We ran DFT (r2SCAN) on UBa$_2$Na$_2$O$_2$S$_4$ [P-1] and found that its quadrupole coupling size (O) is 0.668 MHz and its highest NQR line (O) is 0.182 MHz.

We ran r2SCAN+rVV10 on GaBa$_2$N [Pnma] and found that its electrons per atom (filled shells, N 2p) is 4.5 and its band centre from the Fermi level (filled shells, N 2p) is -2.34 eV.

We ran DFT (r2SCAN) on Nb4C2BiS [P-6m2] and found that its unscreened plasma energy of free electrons is 4.47 eV, its least unscreened plasma energy over polarisations is 3.27 eV, its lowest plasmon is 20.99 eV, its plasmonic quality −ε1/ε2 at 633 nm is 0.41, its sunlight absorbed by an opaque piece is 37 % and its daylight through a 10 nm film is 24 %.

When Ba6Pt2IBr3 [C2/m] is calculated with r2SCAN+rVV10, the states at Fermi level with spin-orbit coupling is 0.40 per eV per atom.